{"formula": "reaction Si(SiH3)(OH)2-SiH3 + F⁻ (Si-Si cleavage, aqueous, Si cluster model)", "case": "3 added explicit waters, c(etchant) = 1 mol/L, along the associative path", "xc": "r2SCAN-D4/SMD//B3LYP-D4", "remark": "this method missed its lab check; the change with temperature is unreliable", "log10 k (Eyring, per bond, k in s⁻¹, 80 °C, 1 M etchant)": 4.9}
{"formula": "GeF3-OSiH3 + H2O (aqueous Ge–O cleavage, SiGe oxide cluster model)", "case": "microsolvated by 3 additional waters, in pure water, associative channel", "xc": "ωB97M-V/C-PCM//B3LYP-D4", "remark": "this method missed its lab check; the change with temperature is unreliable", "base-10 logarithm of the per-bond Eyring rate (s⁻¹) in neat water at 80 °C": 6.2, "base-10 logarithm of the per-bond Eyring rate (s⁻¹) in neat water at 160 °C": 6.7}
{"formula": "aqueous cleavage of the Si-O bond of Si(OSi(OH)3)2F-OSi(OH)3 (a cluster model of SiO2) by OH⁻", "case": "3 added explicit waters, c(etchant) = 1 mol/L, along the associative path", "xc": "ωB97M-V/C-PCM//B3LYP-D4", "remark": "this method missed its lab check; the change with temperature is unreliable", "log10 k (Eyring, per bond, k in s⁻¹, 80 °C, 1 M etchant)": 3.9}
{"formula": "Si–H bond-breaking reaction of Si(OH)F2-H with water in the aqueous phase", "case": "microsolvated by 3 additional waters, in pure water, associative channel", "xc": "PBE0-D3(BJ)/SMD//B3LYP-D4", "remark": "this method missed its lab check; the change with temperature is unreliable", "base-10 logarithm of the per-bond Eyring rate (s⁻¹) in neat water at 80 °C": 1.6, "base-10 logarithm of the per-bond Eyring rate (s⁻¹) in neat water at 160 °C": 2.4}
{"formula": "aqueous cleavage of the Si-O bond of Si(OH)2-O in the ring Si(OH)2O(SiH2O)2 (a cluster model of strained SiO2) by F⁻", "case": "3 added explicit waters, c(etchant) = 1 mol/L, along the associative path", "xc": "r2SCAN-D4/SMD//B3LYP-D4", "remark": "this method missed its lab check; the change with temperature is unreliable", "log10 k (Eyring, per bond, k in s⁻¹, 80 °C, 1 M etchant)": 5.9}
{"formula": "the aqueous cleavage of the Si-H bond of Si(BH3⁻)(SiH3)(OH)-H (a cluster model of silicon with boron) by water", "case": "3 further explicit waters, in pure water, direct path with no adduct", "xc": "LC-ωPBE-D3(BJ)/SMD//B3LYP-D4", "remark": "this method missed its lab check; the change with temperature is unreliable", "base-10 logarithm of the per-bond Eyring rate (s⁻¹) in neat water at 80 °C": -10.5, "base-10 logarithm of the per-bond Eyring rate (s⁻¹) in neat water at 160 °C": -7.8}
{"formula": "HF-induced Si–Si bond scission in the silicon model cluster Si(SiH3)F2–SiH3 in the aqueous phase", "case": "no further explicit waters, etchant at 1 mol/L, direct path with no adduct", "xc": "LC-ωPBE-D3(BJ)/SMD//B3LYP-D4", "remark": "this method missed its lab check; the change with temperature is unreliable", "log10 k (Eyring, per bond, k in s⁻¹, 80 °C, 1 M etchant)": -12.9}
{"formula": "the aqueous cleavage of the Ge-O bond of GeH2(GeH3)-OH (a cluster model of germanium) by HF with H3O⁺", "case": "3 further explicit waters, etchant at 1 mol/L, its parts already together, associative path", "xc": "PBE0-D3(BJ)/SMD//B3LYP-D4", "remark": "this method missed its lab check; the change with temperature is unreliable; rough, as its top isn't a saddle", "common logarithm of the transition-state theory (TST) rate per bond per second with 1 molar pre-associated etchant at 80 °C": 9.1}
{"formula": "the aqueous cleavage of the Si-Si bond of Si(SiH3)(OH)2-SiH3 (a cluster model of silicon) by HF2⁻", "case": "3 further explicit waters, etchant at 1 mol/L, associative path", "xc": "ωB97M-V/C-PCM//B3LYP-D4", "remark": "this method missed its lab check; the change with temperature is unreliable", "log10 k (Eyring, per bond, k in s⁻¹, 80 °C, 1 M etchant)": 4.6}
{"formula": "the aqueous cleavage of the Si-O bond of Si(OH)3-OB(OH)3⁻ (a cluster model of borosilicate glass) by water", "case": "3 further explicit waters, in pure water, associative path", "xc": "ωB97M-V/C-PCM//B3LYP-D4", "remark": "this method missed its lab check; the change with temperature is unreliable", "base-10 logarithm of the per-bond Eyring rate (s⁻¹) in neat water at 80 °C": -5.1, "base-10 logarithm of the per-bond Eyring rate (s⁻¹) in neat water at 160 °C": -3.6}
{"formula": "F⁻-induced Ge–Si bond scission in the SiGe model cluster Ge(SiH3)(OH)2-SiH3 in water", "case": "2 added explicit waters, c(etchant) = 1 mol/L, along the associative path", "xc": "r2SCAN-D4/SMD//B3LYP-D4", "remark": "this method missed its lab check; the change with temperature is unreliable; ωB97M-V's barriers for Ge and SiGe are far above those from measured etch rates", "log10 k (Eyring, per bond, k in s⁻¹, 80 °C, 1 M etchant)": -3.8}
{"formula": "aqueous oxidation of the Si-Si bond of SiH(OH)-SiH2 in the ring SiH(OH)(SiH2)4 (a cluster model of amorphous silicon) by HO2⁻", "case": "reactants plus 3 explicit H2O, etchant conc. 1 M, multistep oxidative route", "xc": "ωB97M-V/C-PCM//B3LYP-D4", "remark": "this method missed its lab check; the change with temperature is unreliable", "log10 k (Eyring, per bond, k in s⁻¹, 80 °C, 1 M etchant)": 8.9}
{"formula": "aqueous-phase F⁻ attack that cleaves the Si–N bond of the SiN_x model cluster Si(NH2)3-N(SiH3)2", "case": "3 added explicit waters, c(etchant) = 1 mol/L, along the associative path", "xc": "LC-ωPBE-D3(BJ)/SMD//B3LYP-D4", "remark": "this method missed its lab check; the change with temperature is unreliable; ωB97M-V's Si-N barriers are far below those from measured etch rates", "log10 k (Eyring, per bond, k in s⁻¹, 80 °C, 1 M etchant)": -3.5}
{"formula": "Ge–Si bond oxidation in Ge(SiH3)F2-SiH3 (SiGe model cluster) by aqueous HO2⁻", "case": "reactants plus 3 explicit H2O, etchant conc. 1 M, multistep oxidative route", "xc": "LC-ωPBE-D3(BJ)/SMD//B3LYP-D4", "remark": "this method missed its lab check; the change with temperature is unreliable; ωB97M-V's barriers for Ge and SiGe are far above those from measured etch rates", "log10 k (Eyring, per bond, k in s⁻¹, 80 °C, 1 M etchant)": 1.3}
{"formula": "reaction in which HO2⁻ in water oxidizes the silicon–silicon bond of the Si model cluster SiH2(OH)-SiH(SiH3)2", "case": "reactants plus 3 explicit H2O, etchant conc. 1 M, multistep oxidative route", "xc": "r2SCAN-D4/SMD//B3LYP-D4", "remark": "this method missed its lab check; the change with temperature is unreliable", "log10 k (Eyring, per bond, k in s⁻¹, 80 °C, 1 M etchant)": 8.0}
{"formula": "aqueous oxidation of the Si-Si bond of Si(SiH3)(SnH3)(OH)-SiH3 (a cluster model of SiGeSn) by peracetic acid", "case": "reactants plus 3 explicit H2O, etchant conc. 1 M, multistep oxidative route", "xc": "PBE0-D3(BJ)/SMD//B3LYP-D4", "remark": "this method missed its lab check; the change with temperature is unreliable", "log10 k (Eyring, per bond, k in s⁻¹, 80 °C, 1 M etchant)": 1.0}
{"formula": "aqueous cleavage of the Si-H bond of Si-H at a corner of a ten-atom cage cut from silicon and capped with H, as on a (111) face (a cluster model of silicon) by OH⁻", "case": "3 added explicit waters, c(etchant) = 1 mol/L, along the associative path", "xc": "LC-ωPBE-D3(BJ)/SMD//B3LYP-D4", "remark": "this method missed its lab check; the change with temperature is unreliable", "log10 k (Eyring, per bond, k in s⁻¹, 80 °C, 1 M etchant)": -4.7}
{"formula": "aqueous cleavage of the Si-Cl bond of Si(OSiH3)(OH)2-Cl (a cluster model of SiO2 with leftover Cl) by acid hydrolysis with H3O⁺", "case": "3 added explicit waters, c(etchant) = 1 mol/L, along the associative path", "xc": "LC-ωPBE-D3(BJ)/SMD//B3LYP-D4", "remark": "this method missed its lab check; the change with temperature is unreliable; probably too high, as the hydronium must stay beside the bond", "log10 k (Eyring, per bond, k in s⁻¹, 80 °C, 1 M etchant)": 1.5, "log10 k (Eyring, per bond, k in s⁻¹, 160 °C, 1 M etchant)": 1.6}
{"formula": "Ge–O scission by OH⁻(aq) in the Ge(OH)3-OSi(OH)3 cluster representing the oxide of SiGe", "case": "3 added explicit waters, c(etchant) = 1 mol/L, along the associative path", "xc": "LC-ωPBE-D3(BJ)/SMD//B3LYP-D4", "remark": "this method missed its lab check; the change with temperature is unreliable", "log10 k (Eyring, per bond, k in s⁻¹, 80 °C, 1 M etchant)": 8.1}
{"formula": "aqueous oxidation of the Si-Si bond of SiH3-SiH3 (a cluster model of silicon) by H2O2 with H3O⁺", "case": "concerted oxidation pathway, 3 extra explicit waters, 1 mol L⁻¹ pre-associated etchant", "xc": "ωB97M-V/C-PCM//B3LYP-D4", "remark": "this method missed its lab check; the change with temperature is unreliable", "common logarithm of the transition-state theory (TST) rate per bond per second with 1 molar pre-associated etchant at 80 °C": -7.2}
{"formula": "aqueous cleavage of the B-O bond of [B(OH)2F-OSiH3]⁻ (a cluster model of borosilicate glass) by acid hydrolysis with H3O⁺", "case": "with 3 extra water molecules treated explicitly, 1 mol L⁻¹ etchant, via a dissociative pathway", "xc": "ωB97M-V/C-PCM//B3LYP-D4", "remark": "this method missed its lab check; the change with temperature is unreliable", "log10 k (Eyring, per bond, k in s⁻¹, 80 °C, 1 M etchant)": 8.4, "log10 k (Eyring, per bond, k in s⁻¹, 160 °C, 1 M etchant)": 9.3}
{"formula": "In–As bond cleavage in InCl2(H2O)-AsH2 (a cluster model of InAs) by HCl in aqueous solution", "case": "with 3 extra waters treated explicitly, 1 mol L⁻¹ preassembled etchant, metal first coordinates the incoming group", "xc": "ωB97M-V/C-PCM//B3LYP-D4", "remark": "this method missed its lab check; the change with temperature is unreliable; the metal has fewer neighbors than in many solids, so may react far more easily than its film; the metal may hold too few waters; ωB97M-V's barriers on metals are below measured ones", "common logarithm of the transition-state theory (TST) rate per bond per second with 1 molar pre-associated etchant at 80 °C": 4.5}
{"formula": "the aqueous cleavage of the Si-N bond of Si(NH2)2F-NHSiH3 (a cluster model of silicon nitride) by H3PO4", "case": "4 further explicit waters, etchant at 1 mol/L, associative path", "xc": "ωB97M-V/C-PCM//B3LYP-D4", "remark": "this method missed its lab check; the change with temperature is unreliable; probably overstates the barrier, as another protonated group would leave first; ωB97M-V's Si-N barriers are far below those from measured etch rates", "log10 k (Eyring, per bond, k in s⁻¹, 80 °C, 1 M etchant)": 7.0, "log10 k (Eyring, per bond, k in s⁻¹, 160 °C, 1 M etchant)": 7.6}
{"formula": "the aqueous cleavage of the In-As bond of InCl2(H2O)-AsH2 (a cluster model of InAs) by HF", "case": "3 further explicit waters, etchant at 1 mol/L, a path on which the metal first binds the new group", "xc": "PBE0-D3(BJ)/SMD//B3LYP-D4", "remark": "this method missed its lab check; the change with temperature is unreliable; the metal has fewer neighbors than in many solids, so may react far more easily than its film; the metal may hold too few waters; ωB97M-V's barriers on metals are below measured ones", "log10 k (Eyring, per bond, k in s⁻¹, 80 °C, 1 M etchant)": 2.6}
{"formula": "neutral Sn–O bond hydrolysis in Sn(OH)3–OSn(OH)3 (SnO2 cluster model) in water", "case": "2 extra explicit H2O, pure water, hydrolysis reaction", "xc": "ωB97M-V/C-PCM//B3LYP-D4", "remark": "this method missed its lab check; the change with temperature is unreliable; rough, as its top isn't a saddle; the metal has fewer neighbors than in many solids, so may react far more easily than its film; the metal may hold too few waters; ωB97M-V's barriers on metals are below measured ones; forms with a further bridge, which can be much lower, were left out", "base-10 logarithm of the per-bond Eyring rate (s⁻¹) in neat water at 80 °C": 5.7, "base-10 logarithm of the per-bond Eyring rate (s⁻¹) in neat water at 160 °C": 6.9}
{"formula": "aqueous cleavage of the Si-O bond of SiF2-O in the ring SiF2O(SiH2O)4 (a cluster model of SiO2) by HF2⁻", "case": "3 added explicit waters, c(etchant) = 1 mol/L, along the associative path", "xc": "PBE0-D3(BJ)/SMD//B3LYP-D4", "remark": "this method missed its lab check; the change with temperature is unreliable", "log10 k (Eyring, per bond, k in s⁻¹, 80 °C, 1 M etchant)": 6.1}
{"formula": "acidic hydrolysis of Ge(OH)3-Cl with H3O⁺ in aqueous solution (Ge–Cl bond scission)", "case": "3 added explicit waters, c(etchant) = 1 mol/L, along the associative path", "xc": "r2SCAN-D4/SMD//B3LYP-D4", "remark": "this method missed its lab check; the change with temperature is unreliable; probably too high, as the hydronium must stay beside the bond", "log10 k (Eyring, per bond, k in s⁻¹, 80 °C, 1 M etchant)": 0.7, "log10 k (Eyring, per bond, k in s⁻¹, 160 °C, 1 M etchant)": 0.8}
{"formula": "Y–O bond cleavage in YCl2(H2O)-OY(OH)2(H2O) (a cluster model of Y2O3) by H3PO4 in aqueous solution", "case": "3 extra explicit H2O, [etchant] = 1 M, incoming ligand coordinates to the metal first", "xc": "LC-ωPBE-D3(BJ)/SMD//B3LYP-D4", "remark": "this method missed its lab check; the change with temperature is unreliable; the metal has fewer neighbors than in many solids, so may react far more easily than its film; the metal may hold too few waters; ωB97M-V's barriers on metals are below measured ones; forms with a further bridge, which can be much lower, were left out", "log10 k (Eyring, per bond, k in s⁻¹, 80 °C, 1 M etchant)": 6.0, "log10 k (Eyring, per bond, k in s⁻¹, 160 °C, 1 M etchant)": 7.3}
{"formula": "reaction Si(SiH3)2(OH)-SiH3 + F⁻ (Si-Si cleavage, aqueous, Si cluster model)", "case": "4 added explicit waters, c(etchant) = 1 mol/L, along the associative path", "xc": "ωB97M-V/C-PCM//B3LYP-D4", "remark": "this method missed its lab check; the change with temperature is unreliable", "log10 k (Eyring, per bond, k in s⁻¹, 80 °C, 1 M etchant)": 2.7}
{"formula": "the aqueous cleavage of the Si-O bond of Si(OSiH3)2(OH)-OSiH3 (a cluster model of SiO2) by H2PO4⁻", "case": "3 further explicit waters, etchant at 1 mol/L, associative path", "xc": "ωB97M-V/C-PCM//B3LYP-D4", "remark": "this method missed its lab check; the change with temperature is unreliable", "log10 k (Eyring, per bond, k in s⁻¹, 80 °C, 1 M etchant)": 3.1, "log10 k (Eyring, per bond, k in s⁻¹, 160 °C, 1 M etchant)": 2.9}
{"formula": "the aqueous oxidation of the Si-Ge bond of Si(OSiH3)3-GeH3 (a cluster model of SiGe under its native oxide) by HO2⁻", "case": "3 further explicit waters, etchant at 1 mol/L, multistep oxidation", "xc": "r2SCAN-D4/SMD//B3LYP-D4", "remark": "this method missed its lab check; the change with temperature is unreliable; ωB97M-V's barriers for Ge and SiGe are far above those from measured etch rates", "log10 k (Eyring, per bond, k in s⁻¹, 80 °C, 1 M etchant)": 6.6}
{"formula": "aqueous cleavage of the Si-Si bond of Si(AsH2)(SiH3)(OH)-SiH3 (a cluster model of silicon with arsenic) by HF", "case": "3 added explicit waters, c(etchant) = 1 mol/L, along the associative path", "xc": "r2SCAN-D4/SMD//B3LYP-D4", "remark": "this method missed its lab check; the change with temperature is unreliable", "log10 k (Eyring, per bond, k in s⁻¹, 80 °C, 1 M etchant)": -3.0}